When the (1 1 0) surface of titanium niobium carbide TiNbC2 (space group P4/mmm, tetragonal) (t_film = 4.4 Å) is calculated with WC, the D(E) averaged from about 0.2 eV below to about 0.2 eV above EF is 0.377 states/eV per atom.

When a nanosheet of S1 Se3 Sn1 Ti1 (space group Pm, monoclinic) (2-layer) is calculated with PBE+D3(BJ), the D(E) averaged from about 0.2 eV below to about 0.2 eV above EF is 0.213 states/eV per atom.

When the (0 1 0) C1 N1 Nb1 W1 surface (space group Cm, monoclinic) (t_film = 7.3 Å) is calculated with DFT (LDA), the D(E) averaged from about 0.2 eV below to about 0.2 eV above EF is 0.542 states/eV per atom.

We ran DFT-PBE on the (0001) corundum-type titanium sesquioxide surface (space group R-3c, rhombohedral) (t_film = 4.6 Å) and found that its D(E) averaged from about 0.2 eV below to about 0.2 eV above EF is 0.635 states/eV per atom.

We ran DFT-PBEsol on intermetallic LaCu2 (space group P6/mmm, hexagonal) and found that its D(E) averaged from about 0.2 eV below to about 0.2 eV above EF is 0.598 states/eV per atom and its mean carrier speed at the Fermi energy is 5.511 10⁵ m/s.

We ran DFT (r2SCAN) on the (11-20) intermetallic MgAu2PbSn2 surface (space group R3m, rhombohedral) (t_film = 9.2 Å) (remark: doubtful) and found that its D(E) averaged from about 0.2 eV below to about 0.2 eV above EF is 0.357 states/eV per atom.

When a nanosheet of niobium tungsten telluride NbWTe4 (space group Cm, monoclinic) (1-layer-thick film) is calculated with rev-vdW-DF2, the D(E) averaged from about 0.2 eV below to about 0.2 eV above EF is 0.652 states/eV per atom.

When a (0001) film of Fe3Co2 (about 8 Å thick ({111} on the underlying cubic axes)) is calculated with DFT (r2SCAN), the D(E) averaged from about 0.2 eV below to about 0.2 eV above EF is 0.631 states/eV per atom, the electron spin polarization in an energy window around EF is -54.64 % and the maximum local spin moment is 2.893 μ_B.

When the (1 1 0) intermetallic Mn2CoAu surface (space group P4/mmm, tetragonal) (t_film = 6.3 Å) is calculated with DFT-PBE (remark: not the ground state), the D(E) averaged from about 0.2 eV below to about 0.2 eV above EF is 0.694 states/eV per atom, the electron spin polarization in an energy window around EF is -30.52 % and the maximum local spin moment is 3.709 μ_B.

We ran DFT-PBE on a nanosheet of Mo1 Se1 Te7 W3 (space group Pm, monoclinic) (1-layer-thick film) and found that its D(E) averaged from about 0.2 eV below to about 0.2 eV above EF is 0.229 states/eV per atom.

We ran DFT-PBEsol on the (010) surface of W3Mo2 (space group Fmmm) (6.7 Å film) and found that its D(E) averaged from about 0.2 eV below to about 0.2 eV above EF is 0.976 states/eV per atom.

We ran DFT-PBEsol on the (010) surface of TiNbMo2 (space group Imm2) (8.8 Å film) and found that its D(E) averaged from about 0.2 eV below to about 0.2 eV above EF is 1.093 states/eV per atom.